First-principles data

a capacitor at V = 0 (film: wurtzite Al0.86Sc0.14N (0001), both electrodes: VN (111) with V termination) (8 cation planes thick, ordered alloy with zigzag chains of the rarer cation, rock-salt VN strained to fit the film, abrupt single-domain model, at the interface that the polarization points away from) was studied in r2SCAN+rVV10 (remark: not checked against measurements), where its areal number density of film Sc to electrode V contacts equals 6.6 per nm², its shortest Sc(film)–V(electrode) distance equals 2.71 Å and its ⟨d⟩ of Sc(film)–V(electrode) contacts equals 3.03 Å.